DFT results

Compound  Space group  Functional  Fermi level at 700 K, above the valence-band top [eV]  Log10 of the free holes per cm³ at 700 K
Ba1 O4 Y2  Pnma, no. 62  py-sc-fermi, on r2SCAN's energies with HSE06's band edges  1.10  12.8
Ga1 La3 O6  Cmc2$_{1}$, no. 36  py-sc-fermi, on r2SCAN's energies with HSE06's band edges  1.36  11.5